{"compound": "orthorhombic ordered NiP₀.₅As₀.₅", "space_group": "Amm2", "system": "+1.5% uniaxial strain along [010]", "method": "PET-OMat-S (machine-learned potential)", "strain energy Es [meV per atom]": 1.226, "longitudinal stress in uniaxial tension (+) or compression (−) [GPa]": 1.912}
{"compound": "rhombohedral Ga₂In₂Sb₃P", "space_group": "R3m", "system": "+1.5% uniaxial strain along [11-20]", "method": "PBE", "remark": "doubtful", "strain energy Es [meV per atom]": 0.554}
{"compound": "orthorhombic Ag₂CuSn intermetallic", "space_group": "Pmn2₁", "system": "-2.4% biaxial strain in the (001) plane", "method": "PET-MAD-S 1.6 (machine-learned potential)", "strain energy Es [meV per atom]": 5.713, "average in-plane stress (tensile positive) [GPa]": -2.147}
{"compound": "trigonal NbTi₅C₃N₃", "space_group": "P3m1", "system": "-1% uniaxial strain along [1-100]", "method": "MACE-MPA-0 (machine-learned potential)", "strain energy Es [meV per atom]": 1.442, "longitudinal stress in uniaxial tension (+) or compression (−) [GPa]": -4.626}
{"compound": "trigonal gallium aluminum phosphide Ga₂AlP₃", "space_group": "P3m1", "system": "+2% biaxial strain in the (0001) plane, other dimensions held", "method": "r2SCAN", "strain energy Es [meV per atom]": 10.91, "average in-plane stress (tensile positive) [GPa]": 4.152}
{"compound": "awaruite (FeNi₃)", "system": "+3% biaxial strain in the (001) plane", "method": "SevenNet-l3i5 (machine-learned potential)", "strain energy Es [meV per atom]": 12.35, "average in-plane stress (tensile positive) [GPa]": 5.546}
{"compound": "orthorhombic Al₃PN₂", "space_group": "Cmc2₁", "system": "-3% uniaxial strain along [001]", "method": "PBE", "strain energy Es [meV per atom]": 8.316, "longitudinal stress in uniaxial tension (+) or compression (−) [GPa]": -6.470}
{"compound": "rock salt indium(III) nitride", "space_group": "Fm3̄m", "system": "+0.75% biaxial strain in the (001) plane", "method": "RPBE", "strain energy Es [meV per atom]": 0.992, "average in-plane stress (tensile positive) [GPa]": 1.700}
{"compound": "orthorhombic ordered NbAs₀.₅P₀.₅", "space_group": "Imm2", "system": "+1% biaxial strain in the (001) plane", "method": "PBE", "strain energy Es [meV per atom]": 3.362, "average in-plane stress (tensile positive) [GPa]": 3.218}
{"compound": "alpha-aluminium oxide", "system": "-3.6% biaxial strain in the (0001) plane", "method": "rigid-ion Morse (force field)", "strain energy Es [meV per atom]": 43.45, "average in-plane stress (tensile positive) [GPa]": -24.48}
{"compound": "monoclinic cadmium indium vanadium oxide Cd₂InVO₆", "space_group": "C2/m", "system": "-1% uniaxial strain along [001]", "method": "PBEsol", "strain energy Es [meV per atom]": 0.870, "longitudinal stress in uniaxial tension (+) or compression (−) [GPa]": -2.284}
{"compound": "Fe2Pt3Pd3", "space_group": "P4mm", "system": "-2.25% biaxial strain in the (001) plane, other dimensions held", "method": "PET-OMat-S (machine-learned potential)", "strain energy Es [meV per atom]": 15.00, "average in-plane stress (tensile positive) [GPa]": -5.767}